Cu2(HF)2(HF2)F2 (space group C2/c) by r²SCAN+U -> formation energy -1.6 eV/atom